TaSiAs (P4/nmm), (100) surface, 5.2 Å film by GGA-PBEsol → average distance from each atom to its closest neighbor 2.578 angstrom, separation of the film's two opposite outermost atomic planes 3.497 angstrom, shortest nearest-neighbor distance 2.469 angstrom
Nb2SC MAX phase(11-20) slab (P63/mmc), film thickness 4.9 Å by GGA-PBEsol → average distance from each atom to its closest neighbor 2.222 angstrom, separation of the film's two opposite outermost atomic planes 3.796 angstrom, shortest nearest-neighbor distance 2.111 angstrom
KGdO2(11-20) slab (R-3m), film thickness 7.0 Å by GGA-PBEsol → average distance from each atom to its closest neighbor 2.293 angstrom, separation of the film's two opposite outermost atomic planes 5.497 angstrom, shortest nearest-neighbor distance 2.135 angstrom
Cd3SSe2(110) slab (Cmc21), film thickness 8.5 Å by GGA-PBE → average distance from each atom to its closest neighbor 2.566 angstrom, separation of the film's two opposite outermost atomic planes 8.066 angstrom, shortest nearest-neighbor distance 2.485 angstrom